4H-SiC (space group P63mc), As on Si's site next to Sc on Si's site, 4H polytype, charge +1, spin 1/2, on the hexagonal site of Si and the quasi-cubic site of Si, about Cs symmetry, nucleus: Si with 4 C at 1.86 to 1.88 Å, 1.86 Å from the atom with the most spin, mean of 2 alike / DD-PBE0 on HSE06 geometries (remark: the isotropic part lacks core polarization) / isotropic HFCC of ²⁹Si 25.3 MHz / ²⁹Si anisotropic HFCC A_aniso (A∥ = A_iso + 2A_aniso) 0.65 MHz
hafnon (HfSiO₄), yttrium–titanium complex (Y(Hf)–Ti(Hf)), charge 0, spin 1/2, about C1 symmetry, nucleus: Si with 4 O at 1.61 to 1.67 Å, 3.22 Å from the atom with the most spin / DD-PBE0 on HSE06 geometries (remark: the isotropic part lacks core polarization) / isotropic HFCC of ²⁹Si 15.6 MHz / ²⁹Si anisotropic HFCC A_aniso (A∥ = A_iso + 2A_aniso) -0.68 MHz
zinc-blende SiGe (space group F4̄3m), tantalum incorporated on the silicon sublattice (Ta(Si)), an ordered alloy, charge 0, spin 1/2, about D2d symmetry, nucleus: Si with 4 Ge at 2.39 to 2.41 Å, 3.97 Å from the atom with the most spin, mean of 8 alike / PBEsol on HSE06 geometries (remark: the isotropic part lacks core polarization) / isotropic HFCC of ²⁹Si -42.0 MHz / ²⁹Si anisotropic HFCC A_aniso (A∥ = A_iso + 2A_aniso) -1.20 MHz
Si, lithium–gold complex (Liᵢ–Au(Si)), charge 0, spin 1, about C3v symmetry, nucleus: Si with 3 Si at 2.33 Å and 1 Au at 2.36 Å, 2.36 Å from the atom with the most spin / HSE06 (remark: the ground state is unsure; rough, as it's sensitive to the k-mesh; the isotropic part lacks core polarization) / isotropic HFCC of ²⁹Si 17.7 MHz / ²⁹Si anisotropic HFCC A_aniso (A∥ = A_iso + 2A_aniso) 0.86 MHz
beta-Si₃N₄, technetium incorporated on the silicon sublattice (Tc(Si)), charge -2, spin 1/2, about C1 symmetry, nucleus: Si with 4 N at 1.65 to 1.77 Å, 3.06 Å from the atom with the most spin / HSE06 (remark: the isotropic part lacks core polarization) / isotropic HFCC of ²⁹Si -40.2 MHz / ²⁹Si anisotropic HFCC A_aniso (A∥ = A_iso + 2A_aniso) -1.66 MHz
monoclinic ZrO2 (space group P21/c), N on O's site next to Si on Zr's site, charge 0, spin 1/2, on the O site with 4 Zr at a mean 2.21 Å, about C1 symmetry, nucleus: Si with 3 O at 1.65 to 1.70 Å and 1 N at 1.77 Å, part of the defect, 1.77 Å from the atom with the most spin / PBEsol on HSE06 geometries (remark: this charge is never the stable one; the isotropic part lacks core polarization) / isotropic HFCC of ²⁹Si 33.8 MHz / ²⁹Si anisotropic HFCC A_aniso (A∥ = A_iso + 2A_aniso) 1.03 MHz
sinoite (Si₂N₂O), chromium incorporated on the silicon sublattice (Cr(Si)), charge +1, spin 1/2, about C1 symmetry, nucleus: Si with 1 O at 1.61 Å and 3 N at 1.71 to 1.77 Å, 3.02 Å from the atom with the most spin / HSE06 (remark: the isotropic part lacks core polarization) / isotropic HFCC of ²⁹Si -26.9 MHz / ²⁹Si anisotropic HFCC A_aniso (A∥ = A_iso + 2A_aniso) -2.21 MHz
alpha-quartz SiO2 (space group P3221), C on O's site next to interstitial K, charge +1, spin 1, about C1 symmetry, nucleus: Si with 4 O at 1.61 to 1.62 Å, 4.32 Å from the atom with the most spin / r2SCAN on HSE06 geometries (remark: the isotropic part lacks core polarization) / isotropic HFCC of ²⁹Si -4.27 MHz / ²⁹Si anisotropic HFCC A_aniso (A∥ = A_iso + 2A_aniso) -0.47 MHz
zircon (ZrSiO₄), nitrogen–fluorine complex (N(O)–F(O)), charge -1, spin 1/2, about Cs symmetry, nucleus: Si with 4 O at 1.61 to 1.63 Å, 3.67 Å from the atom with the most spin, mean of 2 alike / r2SCAN on HSE06 geometries (remark: this charge is never the stable one; the isotropic part lacks core polarization) / isotropic HFCC of ²⁹Si -1.00 MHz / ²⁹Si anisotropic HFCC A_aniso (A∥ = A_iso + 2A_aniso) -0.70 MHz
gallium arsenide GaAs, silicon–gallium complex (Si(As)–Ga(As)), charge +1, spin 1, about Cs symmetry, nucleus: Si with 4 Ga at 2.36 to 2.45 Å, part of the defect, 4.05 Å from the atom with the most spin / HSE06 (remark: the ground state is unsure; the isotropic part lacks core polarization) / isotropic HFCC of ²⁹Si -0.08 MHz / ²⁹Si anisotropic HFCC A_aniso (A∥ = A_iso + 2A_aniso) 0.81 MHz